Calculated properties

Compound	Space group	System	experiment	Functional	Calculated electronic band gap [eV]
BiSbTe3	R3m	-	-	GLLB-SC	0.3
GeSb<sub>2</sub>SeTe<sub>3</sub>	-	nanosheet	-	PBE	0.2
TiSiC<sub>2</sub>(11-20)	#156	6.5 Å thick layer	-	HSE06	1.7
L12 Ti3Al	Pm-3m	-	Ti3Al (P63/mmc): band gap 0 eV (metallic, no gap)	PBE	0.0